- O vacancy near the amorphous Al2O3/β-Ga2O3(-201) interface, a-Al2O3 side, 1.0 Å from interface 2, site with 3 Al nearest neighbors: HSE06 (remark: one site in one model; one charge is only metastable; a lower structure may be missing; this method missed its lab check) (+2/+1) trap energy level above the β-Ga2O3 valence band (ET − EV) 5.06 eV, transition level below conduction band of β-Ga2O3 (+2/+1) -0.87 eV, Et − Ev (+2/+1), a-Al2O3 4.35 eV, (+2/+1) charge transition level below the CBM of amorphous Al2O3 1.09 eV, (+2/0) trap energy level above the β-Ga2O3 valence band (ET − EV) 4.54 eV, transition level below conduction band of β-Ga2O3 (+2/0) -0.35 eV